When HgCdS₂ in I4̄2d (at 300 K) is calculated with r2SCAN+rVV10, the frequency below which heat is carried (50%) is 49 cm-1 and the frequency below which heat is carried (90%) is 114 cm-1.
When AgBiP₂S₆ in P1̄ is calculated with r2SCAN + spin-orbit coupling (remark: The undoped crystal's own electrons and holes change the coefficient by 10 μV/K or more up to 10¹⁸ per cm³ at 900 K, and the second set's often at heavier doping and lower temperature too. Those values hang on the gap, and on giving electrons and holes the same relaxation time. r2SCAN usually makes a gap too narrow. HSE06 gives these bands a gap of 1.56 eV), the undoped conductivity over relaxation time (best conducting, 600 K) is 0.00034 ×10¹⁸ per Ω m s, the undoped conductivity over relaxation time (best conducting, 900 K) is 0.015 ×10¹⁸ per Ω m s, the undoped conductivity over relaxation time (second, 600 K) is 0.00018 ×10¹⁸ per Ω m s, the undoped conductivity over relaxation time (second, 900 K) is 0.0080 ×10¹⁸ per Ω m s, the undoped conductivity over relaxation time (third, 600 K) is 0.00016 ×10¹⁸ per Ω m s and the undoped conductivity over relaxation time (third, 900 K) is 0.0069 ×10¹⁸ per Ω m s.
We ran r2SCAN on sulvanite Cu3NbTe4 in P-43m and found that its powder d is 29.8 pm/V, its largest d with pump and harmonic polarised alike is 40.7 pm/V, its refractive index is 3.066 and its Miller ratio is 0.050 pm/V.
When NiSO₄ in Cmcm (at 300 K) is calculated with r2SCAN+U, the median free path (heat carriers) is 27 nm, the median speed (heat carriers) is 3.5 km/s and the median lifetime (heat carriers) is 7.7 ps.
When rutile NiF2 in P42/mnm is calculated with r2SCAN+U, the rms displacement along one axis at 298 K (Ni) is 0.072 Å and the rms displacement along one axis at 298 K (F) is 0.095 Å.
When B2 HfPt in Pm3̄m is calculated with r2SCAN (remark: has imaginary modes; without LO-TO splitting), the highest zone-center phonon is 102 cm-1.
When ScZrN₂ in R3̄m is calculated with r2SCAN, the highest phonon energy is 75 meV.
When AgZn3InS5 in P1 is calculated with r2SCAN, the refractive indices for light polarised (at θ = 64° from z and φ = −86° from x) is 2.396, the refractive indices for light polarised (at θ = 27° from z and φ = 113° from x) is 2.399 and the refractive indices for light polarised (at θ = 83° from z and φ = 8° from x) is 2.417.